DFT results

Within HSE06, a tin dopant on a magnesium site in B1 MgO (in the q = +2 charge state) is found to have an on-site force constant of Sn (in any direction) of 31.7 eV/Å².
A tin dopant on a gallium site in zinc-blende GaAs (in the q = +1 charge state) was studied in r2SCAN, where its on-site force constant of Sn (in any direction) equals 11.4 eV/Å².